Calculated properties

At the r2SCAN+D3(BJ)-ATM level, a neutral Ta vacancy in Fr₂TlTaO₄ in Imm2 (32-atom supercell, elemental reference states) shows an energy of formation of 16.4 eV.